DFT results

Crystal  Symmetry  Method  Remark  Density of states within about 0.2 eV of the Fermi energy [states/eV per atom]  Spin polarization around the Fermi energy [%]  Maximum local spin moment [μB]  Orbital magnetic moment μL of the most magnetic species [μB]
Mn₂CrSi  I4/mmm, no. 139  r2SCAN  doubtful: it relaxed to a cell whose proportions differ from the given one's by over 8%  0.480  8.41  2.803  0.010